Within BEEF-vdW, Ta2Mo in P-3m1 is found to have a bulk modulus K of 214 GPa.